formula	symmetry	system	method	remark	result	experimental value
Fe4Mn2BaO11(0001) slab	P63/mmc	-	r2SCAN+U	may be polar	surface energy 1.06 J/m2	-
Ta2YN4(130) slab	Cmcm	-	r2SCAN meta-GGA	-	adsorption energy of H by r2SCAN 0.097 eV	-
Ag2InAlTe4	I-4	-	the study of doping limits (r2SCAN, against HSE06's band edges)	-	n-type doping limit below the conduction-band bottom 0.39 eV; p-type doping limit above the valence-band top -0.09 eV	-
NbGa3Ca3Si2O14	P321	V_O^0 defect, O-rich	HSE06 hybrid DFT	-	formation energy 4.75 eV	-
Cu2SiTe3	Imm2	-	HSE06 hybrid DFT	-	computed least direct gap 0.21 eV; computed band gap with spin-orbit coupling 0.00 eV; density 5.67 g/cm³; energy above competing phases 8 meV/atom	Cu2SiTe3 (cubic): density = 5.47 g/cm³ (possibly tetragonal)
Cu5Ge(01-12) slab	R32	-	DFT (PBEsol)	-	work function 4.50 eV	-
BaLaCuO5B(112) slab	P4bm	-	r2SCAN meta-GGA	may be polar	surface energy 1.04 J/m2	-
Al2Cu2TeSe3	C2	-	r2SCAN meta-GGA	-	shear modulus 30 GPa; Young's modulus 79 GPa	-
Pt5Co	P4/mmm	-	r2SCAN meta-GGA	-	bulk modulus 253 GPa	-
bcc Fe	Im-3m	(100) surface	r2SCAN meta-GGA	on (100)	barrier to splitting gaseous N2 in r2SCAN 0.67 eV; barrier to splitting adsorbed N2 in r2SCAN 1.35 eV; transition-state energy for splitting N2 in r2SCAN 0.675 eV; energy of N2's fragments side by side in r2SCAN -2.08 eV	-
VBa3O5	I4/mcm	-	r2SCAN+U, from the elastic constants	-	longitudinal sound speed of a polycrystal 4.65 km/s; shear sound speed of a polycrystal 2.47 km/s; Debye temperature from the elastic constants 314 K	-
LaMn7O12	Im-3	-	r2SCAN meta-GGA	-	shear modulus 81 GPa; Young's modulus 214 GPa	-
LiSc4O5	I4/m	(001) surface	r2SCAN meta-GGA	-	work function 2.58 eV	-
TcRb2I4Br2	I4/mmm	-	HSE06 hybrid DFT	-	computed band gap 1.86 eV	-
Y3SiS2	Immm	-	r2SCAN+rVV10	-	shear modulus 59 GPa; Young's modulus 145 GPa	-
YKTe2	R-3m	V_Te^0 defect, Te-rich	r2SCAN+rVV10	-	formation energy 4.48 eV	-